Calculated properties

| compound | symmetry | system | functional | remark | Hf-177 isotropic HFCC [MHz] | ¹⁷⁷Hf anisotropic hyperfine parameter b (A∥ = a + 2b) [MHz] |
|---|---|---|---|---|---|---|
| monoclinic hafnia | P21/c | F_{O} center, charge 0, spin 1/2, on the O site with 3 Hf at a mean 2.08 Å, about C1 symmetry, nucleus: Hf with 7 O at 2.05 to 2.24 Å, 3.38 Å from the atom with the most spin | PBEsol on HSE06 geometries | hardly checked against measurements for such a metal; the orbital term is left out, and may be large; the isotropic part lacks core polarization | 16.5 | -1.16 |
| HZO | Pc | Ga_{Hf} center, polar orthorhombic phase, Hf and Zr in alternate (001) planes, charge 0, spin 1/2, about C1 symmetry, nucleus: Hf with 7 O at 2.03 to 2.28 Å, 3.77 Å from the atom with the most spin | PBEsol on HSE06 geometries | a lower, rearranged state exists; the isotropic part lacks core polarization | -5.29 | 0.06 |
| hafnium silicate | I41/amd | v_{O} center, charge -3, spin 1/2, about Cs symmetry, nucleus: Hf with 7 O at 2.09 to 2.38 Å and 1 Hf at 3.06 Å, 3.06 Å from the atom with the most spin | r2SCAN on HSE06 geometries | hardly checked against measurements for such a metal; the state is in doubt; the orbital term is left out, and may be large; the isotropic part lacks core polarization | -29.0 | -1.77 |